DFT results

| Compound | Space group | Case | Theory | Remark | Result |
|---|---|---|---|---|---|
| Co (cobalt metal) | P63/mmc | free-standing 1.19 nm thick (0001) film, 6 layers of atoms, upper face decorated with ordered nitrogen adatoms (9.6 nm⁻²), J ∥ [11-20], T = 300 K | GGA-PBEsol | not checked against measurements; for the clean film: a lower magnetic state may have been missed | G_bal/G_bal,clean along the same crystal direction 0.774 |
| wurtzite AlN | P63mc | Be on Al's site next to a vacancy of Al, charge -1, spin 3/2, about Cs symmetry, nucleus: Al with 4 N at 1.85 to 1.90 Å, 3.79 Å from the atom with the most spin, mean of 2 alike | DD-PBE0 on HSE06 geometries | a state with opposed spins is lower; the ground state is unsure; the isotropic part lacks core polarization | ²⁷Al isotropic hyperfine coupling constant -7.28 MHz; ²⁷Al anisotropic hyperfine constant b (A∥ = a + 2b) 0.45 MHz |